DFT results

r2SCAN run on Cu₂₂MgSr₆ [Fm3̄m] finished: calculated energy band gap = 0.00 eV